With DFT (r2SCAN), we obtain for Ti3Mn2Ir (P4/mmm) a magnetic moment of 0.11 μB/atom. With DFT (r2SCAN), we obtain for NiMnS4 (Imma) a magnetic moment of 0.00 μB/atom. With r²SCAN+rVV10, we obtain for Cr2Te2ICl (Pmm2) a magnetic moment of 1.02 μB/atom. Calculations on the vanadium molybdenum oxide VMoO5 (P1) with r²SCAN+U+rVV10 yield a magnetic moment of 0.14 μB/atom. Calculations on intermetallic Cr2FeIr (Pmmm) with DFT (r2SCAN) yield a magnetic moment of 0.79 μB/atom. With DFT (r2SCAN), we obtain for Hf3MoMn8 (P1) a magnetic moment of 0.04 μB/atom. With r²SCAN+U, we obtain for CaPu(PO4)2 (C2/m) a magnetic moment of 0.33 μB/atom. Calculations on C14H12MnN6O6 (P21/c) with r²SCAN+rVV10 yield a magnetic moment of 0.13 μB/atom. With r²SCAN+U, we obtain for the barium chromium oxide Ba3CrO5 (I4/mcm) a magnetic moment of 0.00 μB/atom. Calculations on Ni5Pt (Cmmm) with DFT (r2SCAN) yield a magnetic moment of 0.71 μB/atom. With DFT (r2SCAN), we obtain for FeCrGeSe4 (P4_122) a magnetic moment of 0.88 μB/atom. With r²SCAN+U, we obtain for the rubidium copper plutonium chloride RbCuPuCl5 (C2/c) a magnetic moment of 0.62 μB/atom. Calculations on 1T-MnSe2 with r²SCAN+rVV10 yield a magnetic moment of 1.01 μB/atom. Experimentally, MnSe2 (P-3m1) has a saturation moment per atom of 1.3 μB (monolayer, film, approximate, MBE-grown on GaSe-seeded GaAs). Calculations on BaCuIO6 (P312) with DFT (r2SCAN) yield a magnetic moment of 0.00 μB/atom. With r²SCAN+U, we obtain for NaBaCrF6 (P312) a magnetic moment of 0.33 μB/atom. With DFT (r2SCAN), we obtain for the scandium copper germanide Sc6Cu2Ge (Immm) a magnetic moment of 0.00 μB/atom. Calculations on intermetallic YTi2 (Cmcm) with DFT (r2SCAN) yield a magnetic moment of 0.00 μB/atom. With DFT (r2SCAN), we obtain for the cadmium neptunium oxide Cd3NpO6 (R-3) a magnetic moment of 0.00 μB/atom. Calculations on K3Ag2CrF9 (P-3m1) with r²SCAN+U yield a magnetic moment of 0.27 μB/atom. With r²SCAN+U, we obtain for the sodium cerium nickel fluoride NaCeNiF6 (P-31c) a magnetic moment of 0.00 μB/atom. Calculations on ZnFeAs2O7 (P21/c) with r²SCAN+U yield a magnetic moment of 0.00 μB/atom. With r²SCAN+rVV10, we obtain for the rubidium cobalt platinum selenide Rb2CoPt2Se4 (C2/m) a magnetic moment of 0.00 μB/atom. Calculations on Cs2MoI5Br (I4mm) with r²SCAN+U+rVV10 yield a magnetic moment of 0.00 μB/atom. Calculations on the lanthanum americium iodide LaAmI4 (C2/c) with r²SCAN+rVV10 yield a magnetic moment of 0.00 μB/atom.